compound & symmetry & system & functional & remark & result \\
\hline
Ba2SnO4 & Fmmm & on the lattice of Sr2SnO4 & HSE & - & mean NN distance 2.129 angstrom; mean bond length between the Ba site and its 8 nearest neighbours 2.750 angstrom \\
tungsten trioxide & No. 14 & shear strain of +3.6% between the [001] and [010] directions & r²SCAN & doubtful: two programs disagree under PBEsol & mean NN distance 1.788 angstrom; minimum first-shell coordination distance d$_{min}$ of O 1.751 angstrom \\
Li2MgCdBiSb & Pmm2 & +3.6% shear strain between [001] and [100] & HSE & - & mean NN distance 2.875 angstrom; minimum first-shell coordination distance d$_{min}$ of Bi 2.875 angstrom; longest center-to-vertex distance in the Bi coordination polyhedron 2.981 angstrom \\
CuAl & No. 59 & constrained to the AgAl lattice & GGA-PBEsol & - & mean NN distance 2.662 angstrom; mean bond length between the Cu site and its 12 nearest neighbours 2.833 angstrom \\
YNiHgGe$_{2}$ & No. 119 & biaxially strained by +2.25% in the (001) plane, cell otherwise fixed & r²SCAN & - & mean NN distance 2.662 angstrom; minimum first-shell coordination distance d$_{min}$ of Hg 2.586 angstrom; longest center-to-vertex distance in the Hg coordination polyhedron 2.586 angstrom \\
HfZnGa$_{2}$ & No. 123 & constrained to the TiZnGa$_{2}$ lattice & r²SCAN & - & mean NN distance 2.749 angstrom; mean bond length between the Hf site and its 12 nearest neighbours 2.759 angstrom \\
Ta$_{4}$ZrVN$_{6}$ & No. 174 & constrained to the Ta$_{4}$NbVN$_{6}$ lattice & r²SCAN & - & mean NN distance 2.063 angstrom; mean bond length between the Zr site and its 6 nearest neighbours 2.214 angstrom \\
Sc$_{2}$YGaN$_{4}$ & No. 160 & constrained to the Sc$_{2}$InGaN$_{4}$ lattice & r²SCAN & - & mean NN distance 2.213 angstrom; mean bond length between the Y site and its 6 nearest neighbours 2.328 angstrom \\
InGa$_{4}$P$_{3}$As$_{2}$ & No. 44 & constrained to the InAl$_{4}$P$_{3}$As$_{2}$ lattice & HSE & - & mean NN distance 2.400 angstrom; mean bond length between the Ga site and its 4 nearest neighbours 2.419 angstrom \\
Ga4N3As & P3m1 & +3% uniaxial strain along [1-100], other dimensions held & r²SCAN & - & mean NN distance 2.014 angstrom; minimum first-shell coordination distance d$_{min}$ of As 2.301 angstrom; longest center-to-vertex distance in the As coordination polyhedron 2.479 angstrom \\
Zr$_{3}$MoIr$_{2}$ & No. 65 & constrained to the Ti$_{3}$MoIr$_{2}$ lattice & r²SCAN & - & mean NN distance 2.677 angstrom; mean bond length between the Zr site and its 8 nearest neighbours 2.689 angstrom \\
LuZrPd$_{2}$Sb$_{2}$ & No. 164 & constrained to the LaZrPd$_{2}$Sb$_{2}$ lattice & GGA-PBEsol & - & mean NN distance 2.809 angstrom; mean bond length between the Lu site and its 14 nearest neighbours 3.387 angstrom \\